DFT results

r2SCAN ΔSCF gives the O atom (of those within 4 Å) whose 1s level changes most at an O vacancy (charge +2) in a-InGaZnO4 (cooling rate 3 K/ps) (remark: not checked against measurements; a learned potential made the glass; without the cell's charged background, about 0.2 eV higher per unit of positive charge; some sites aren't minima in HSE06; some sites include a lasting rearrangement of the glass) a mean O 1s core-level binding-energy shift over 38 sites (relative to the O mean in the defect-free film) of 0.32 eV, a lowest O 1s core-level shift among 38 sites, relative to the mean O 1s binding energy of the defect-free film of -0.42 eV, a maximum ΔEB(O 1s) over 38 sites, referenced to the mean for O in the defect-free film of 1.22 eV, an average O 1s BE shift for the 4 sites with 2 In and 2 Ga nearest neighbors (vs. the O mean in the defect-free film) of 0.35 eV, a mean O 1s binding energy of the 5 sites bound to 2 In, 1 Ga and 1 Zn minus that of all O atoms in the defect-free film of 0.33 eV and a mean O 1s core-level binding-energy shift over the 3 sites bonded to 3 In (relative to the O mean in the defect-free film) of -0.05 eV. r2SCAN ΔSCF predicts that an O atom (neighbours Ga at 1.89 Å (which has 4 O), Ga at 1.94 Å (5 O), Ga at 1.95 Å (4 O); 3.29 Å from the defect) at an O vacancy (charge +2; the missing O was bonded to 1 In and 2 Ga; nearest metals Ga at 2.1 Å, Ga at 2.3 Å, In at 3.2 Å, In at 3.4 Å and Ga at 3.5 Å) in In-Ga-Zn oxide (amorphous, 1:2:1 metal atomic ratio) (remark: not checked against measurements; a learned potential made the glass; the structure isn't a minimum in HSE06; includes a lasting rearrangement of the glass; without the cell's charged background, about 0.2 eV higher per unit of positive charge) has an O 1s chemical shift in binding energy, referenced to the average of all O sites in the defect-free film of 0.85 eV. PBEsol ΔSCF on r2SCAN geometries predicts that gallium-site indium adjacent to a gallium vacancy in β-Ga2O3 (charge -3, on the Ga site with 4 O at 1.84 to 1.87 Å, the Ga site with 4 O at 1.84 to 1.87 Å, the Ga site with 4 O at 1.84 to 1.87 Å and the Ga site with 6 O at 1.94 to 2.08 Å, atom: O with 3 Ga at 1.98 to 2.02 Å and 1 In at 2.11 Å, 1.9 Å from the defect) (remark: such values missed their lab check) has an O 1s binding energy shift with respect to the corresponding site in the pristine bulk of -1.46 eV and an O 1s core-level binding energy shift relative to the average over O sites in the perfect crystal of -1.35 eV. HSE06 ΔSCF on r2SCAN+rVV10 geometries gives an O atom (in C5CrO5; bonded to C; 5.4 Å above the adsorbate-free surface's top heavy atom) of the adsorbed product of the step Cr(CO)6 → Cr(CO)5* + CO on hydroxylated α-Al2O3(0001) (15.3 bridging OH/nm²) (coverage = 0.73/nm2) (remark: not checked against measurements; the product may have lower forms) a chemical shift ΔEb of the oxygen 1s binding energy relative to oxygen bonded to carbon in Cr(CO)6 vapour of -2.54 eV. r2SCAN ΔSCF predicts that an O atom (of a hydroxyl; neighbours Zn at 1.98 Å (which has 4 O), Ga at 2.03 Å (5 O); H at 0.968 Å; 0.97 Å from the defect) at interstitial H (charge +1; as a hydroxyl; nearest metals Zn at 2.3 Å, Ga at 2.4 Å, Zn at 2.8 Å, Ga at 3.0 Å and Ga at 3.1 Å) in amorphous gallium zinc oxide with an atomic Ga:Zn ratio of 2:1 (remark: a learned potential made the glass; without the cell's charged background, about 0.2 eV higher per unit of positive charge) has an O 1s chemical shift in binding energy, referenced to the average of all O sites in the defect-free film of 0.68 eV. PBEsol ΔSCF on HSE06 geometries predicts that an O atom (bonded to 3 Hf at 1.97 to 2.27 Å; 3.6 Å into the amorphous HfO2 from the SiO2/HfO2 interface nearest the channel's lower face) in a stack of HfO2/SiO2 on Si0.5Ge0.5(001) strained to Si (remark: atoms' shifts narrowly missed their lab check; one small model of the interface; the alloy is an ordered stand-in; a final state kept from drawing electrons into an empty level; includes this model's interface dipole) has an O 1s BE shift (vs. mean line inside the a-SiO2 on top of the channel) of -1.34 eV, an O 1s ΔBE (initial-state part, ref. mean BE inside a-SiO2 on the top side of the channel) of 0.00 eV and a screening contribution to the O 1s binding-energy shift, referenced to the average inside the amorphous SiO2 on top of the channel of -1.34 eV. r2SCAN ΔSCF on HSE06 geometries predicts that an O atom (bonded to 3 Al at 1.75 to 1.84 Å; 1.7 Å from the defect's centre; 2.2 Å into the amorphous Al2O3 from the interface) at an O vacancy (charge +2; 1.7 Å into the amorphous Al2O3 from the interface) in a stack of Al2O3/In0.5Ga0.5As(001) stack (cation-terminated substrate) (remark: atoms' shifts narrowly missed their lab check; one small model of the interface; the alloy is an ordered stand-in) has an O 1s binding energy shift relative to the average inside the defect-free amorphous Al2O3 of 1.47 eV. LAK ΔSCF on r2SCAN geometries gives an O atom (neighbours Ga at 1.84 Å (which has 4 O), Ga at 1.89 Å (4 O), Zn at 2.01 Å (5 O)) in In-Ga-Zn oxide (amorphous, 1:3:6 metal atomic ratio) (defect-free, melt-quenched sample 5) (remark: not checked against measurements; a learned potential made the glass) an O 1s chemical shift in binding energy, referenced to the average of all O sites in the defect-free film of 0.37 eV. HSE06 ΔSCF on HSE06+D3(BJ) geometries gives an O atom (bonded to 4 Hf at 2.07 to 2.34 Å; 2.4 Å from the defect's centre; 6.1 Å into the amorphous HfO2 from the other interface) at an O vacancy (charge 0; 6.2 Å into the amorphous HfO2 from the interface) in a stack of amorphous HfO2 on single-layer WS2 (remark: atoms' shifts narrowly missed their lab check; one small model of the interface) a ΔBE (O 1s, same atom, with defect minus without) of -0.03 eV. r2SCAN ΔSCF gives the O atom (of those within 4 Å) whose 1s level changes most at an O vacancy (charge 0) in In-Ga-Zn oxide (amorphous, 1:1:4 metal atomic ratio) (remark: not checked against measurements; a learned potential made the glass; some sites may ionize in a larger cell; some sites include a lasting rearrangement of the glass) a mean O 1s core-level binding-energy shift over 25 sites (relative to the O mean in the defect-free film) of 0.01 eV, a lowest O 1s core-level shift among 25 sites, relative to the mean O 1s binding energy of the defect-free film of -0.61 eV, a maximum ΔEB(O 1s) over 25 sites, referenced to the mean for O in the defect-free film of 0.70 eV, an O 1s ΔBE spread (1σ over 25 sites) of 0.35 eV, an average O 1s BE shift for the 5 sites with 1 Ga and 3 Zn nearest neighbors (vs. the O mean in the defect-free film) of 0.14 eV and an average O 1s BE shift for the 3 sites with 2 In and 2 Zn nearest neighbors (vs. the O mean in the defect-free film) of 0.25 eV. r2SCAN ΔSCF on HSE06 geometries predicts that an O atom (bonded to 1 B at 1.36 Å and 1 Si at 1.67 Å with an angle of 136°; bonded to the added B; 0.3 Å into the Si from the Si/SiO2 interface at the channel's upper face) at a Si dangling bond (backed by two Si and one O) with B in place of the Si (charge 0; 1.0 Å into the Si from the Si/SiO2 interface at the channel's upper face) in a stack of HfO2/SiO2 (IL)/Si(001) (remark: atoms' shifts narrowly missed their lab check; one small model of the interface) has a ΔBE (O 1s, same atom, with defect minus without) of 0.37 eV. HSE06 ΔSCF on r2SCAN geometries predicts that an O atom (neighbours Ga at 1.89 Å (which has 5 O), In at 2.11 Å (4 O), In at 2.42 Å (6 O), In at 2.61 Å (6 O); 2.82 Å from the defect) at an O vacancy with one H 2.5 Å away (charge -1; as H on metal; the missing O was bonded to 2 In, 1 Ga and 1 Zn; the metals nearest to the vacant site are In at 1.8 Å, In at 1.9 Å, In at 2.7 Å, In at 3.3 Å and Ga at 3.6 Å) in In-Ga-Zn oxide (amorphous, 5:1:3 metal atomic ratio) (remark: not checked against measurements; a learned potential made the glass; it may ionize in a larger cell; metals trap two of the electrons, and in HSE06 such forms are almost never as stable as charge +1; without the cell's charged background, about 0.2 eV higher per unit of positive charge) has an O 1s chemical shift in binding energy, referenced to the average of all O sites in the defect-free film of -1.12 eV. r2SCAN ΔSCF predicts that an O atom (neighbours In at 2.06 Å (which has 5 O), In at 2.07 Å (5 O), In at 2.08 Å (6 O); 2.41 Å from the defect) at an O vacancy (charge +2; the missing O was bonded to 4 In; nearest metals In at 2.4 Å, In at 2.4 Å, In at 2.6 Å, In at 2.7 Å and Ga at 3.3 Å) in In-Ga-Zn oxide (amorphous, 3:2:1 metal atomic ratio) (remark: not checked against measurements; a learned potential made the glass; includes a lasting rearrangement of the glass; without the cell's charged background, about 0.2 eV higher per unit of positive charge) has an O 1s chemical shift in binding energy, referenced to the average of all O sites in the defect-free film of -0.27 eV. PBEsol ΔSCF on HSE06 geometries predicts that an O atom (bonded to 1 Al at 1.74 Å and 1 Zr at 1.89 Å with an angle of 126°; bonded to the added Al; 0.5 Å into the orthorhombic Hf0.5Zr0.5O2 from the interface) at an O vacancy with 2 Al in place of Hf and Zr beside it (charge -2; 1.0 Å into the orthorhombic Hf0.5Zr0.5O2 from the interface) in a stack of orthorhombic Hf0.5Zr0.5O2(100) slab supported on non-crystalline SiO2 (remark: atoms' shifts narrowly missed their lab check; one small model of the interface; the alloy is an ordered stand-in) has an O 1s core-level binding energy shift, referenced to the mean line inside orthorhombic Hf0.5Zr0.5O2 without the defect of -1.09 eV, an initial-state part of the O 1s CLS referenced to the defect-free o-Hf0.5Zr0.5O2 mean line of -1.50 eV and a final-state (screening) component of the O 1s binding-energy shift with respect to the mean peak position inside the orthorhombic Hf0.5Zr0.5O2 without the defect of 0.41 eV. LAK ΔSCF on r2SCAN geometries gives an O atom (neighbours Zn at 1.92 Å (which has 4 O), Zn at 1.92 Å (4 O), Zn at 2.01 Å (4 O), Zn at 2.20 Å (4 O)) in amorphous indium zinc oxide with an atomic In:Zn ratio of 1:2 (defect-free, melt-quenched sample 3) (remark: not checked against measurements; a learned potential made the glass) an O 1s chemical shift in binding energy, referenced to the average of all O sites in the defect-free film of 0.27 eV. r2SCAN ΔSCF on r2SCAN+rVV10 geometries predicts that an O atom (bonded to C) of intact adsorbed CO2 on clean Si0.5Ge0.5(100)-p(2×2) with buckled dimers (coverage = 0.82/nm2) (remark: not checked against measurements; one random arrangement of the alloy; less sure, as electrons probably drifted into a level that the hole pulls down) has a chemical shift ΔEb of the oxygen 1s binding energy relative to oxygen bonded to carbon in CO2 vapour of -5.37 eV and an O 1s core-level shift minus its initial-state part, relative to O bonded to C in gas-phase CO2 of -3.42 eV.